Calculated properties

FePd2Ni4(100) surface (No. 12) (slab thickness = 4.2 Å) was studied in PBEsol, where its average distance from each atom to its closest neighbor equals 2.441 Å, its vertical distance between the film's topmost and bottommost nuclei equals 3.584 Å and its shortest interatomic contact equals 2.354 Å. Within PBE, the (10-10) surface of CaLiAs (P-62m) (12.4 Å film) is found to have an average distance from each atom to its closest neighbor of 2.780 Å, a vertical distance between the film's topmost and bottommost nuclei of 11.28 Å and a shortest interatomic contact of 2.658 Å. Within PBEsol, PtNiSi(110) surface (No. 216) (slab thickness = 5.8 Å) is found to have an average distance from each atom to its closest neighbor of 2.332 Å, a vertical distance between the film's topmost and bottommost nuclei of 3.898 Å and a shortest interatomic contact of 2.307 Å. Within PBEsol, MgZnTe2(11-20) surface (No. 156) (slab thickness = 11.0 Å) is found to have an average distance from each atom to its closest neighbor of 2.644 Å, a vertical distance between the film's topmost and bottommost nuclei of 9.435 Å and a shortest interatomic contact of 2.563 Å. MgNi4S6(0001) surface (No. 148) (slab thickness = 16.0 Å) was studied in PBEsol, where its average distance from each atom to its closest neighbor equals 2.257 Å, its vertical distance between the film's topmost and bottommost nuclei equals 14.92 Å and its shortest interatomic contact equals 2.171 Å. A free-standing 2D crystal of alpha-tin selenide (No. 62) (2 monolayers) was studied in rev-vdW-DF2, where its average distance from each atom to its closest neighbor equals 2.744 Å, its thickness between the outermost atoms equals 8.729 Å and its mean interlayer spacing ⟨d⟩ equals 5.815 Å. Within PBEsol, CoNi2Si6(10-10) surface (No. 164) (slab thickness = 9.8 Å) is found to have an average distance from each atom to its closest neighbor of 2.278 Å, a vertical distance between the film's topmost and bottommost nuclei of 8.681 Å and a shortest interatomic contact of 2.222 Å. CaBeZnGe2(100) surface (No. 129) (slab thickness = 8.1 Å) was studied in LDA, where its average distance from each atom to its closest neighbor equals 2.468 Å, its vertical distance between the film's topmost and bottommost nuclei equals 6.341 Å and its shortest interatomic contact equals 2.238 Å. Within PBE+D3(BJ), a free-standing 2D crystal of Zn2PBr (No. 160) (3 monolayers) is found to have an average distance from each atom to its closest neighbor of 2.363 Å, a thickness between the outermost atoms of 17.24 Å and a mean interlayer spacing ⟨d⟩ of 6.802 Å. Within PBE+D3(BJ), a sheet of alpha-SnO (P4/nmm) (3 layers) is found to have an average distance from each atom to its closest neighbor of 2.247 Å, a thickness between the outermost atoms of 11.91 Å and a mean interlayer spacing ⟨d⟩ of 4.783 Å. Within PBEsol, Pt2GeCO2(010) surface (No. 7) (slab thickness = 16.2 Å) is found to have an average distance from each atom to its closest neighbor of 1.689 Å, a vertical distance between the film's topmost and bottommost nuclei of 16.10 Å and a shortest interatomic contact of 1.213 Å. The (11-20) surface of In2Ga2AlP5 (R3m) (4.0 Å film) was studied in PBE, where its average distance from each atom to its closest neighbor equals 2.371 Å, its vertical distance between the film's topmost and bottommost nuclei equals 2.778 Å and its shortest interatomic contact equals 2.301 Å.